Calculated properties

monoclinic BaNbO6ScSr (#8), +1% biaxial strain in the (001) plane by GW (G0W0 from HSE06) => theoretical bandgap 4.86 eV